Computed values

MoN (P63/mmc); LAK (remark: doubtful: the average over energy may be far from the value at the Fermi level itself, and can even change the other way); density of states within about 0.2 eV of the Fermi level: 0.355 states/eV per atom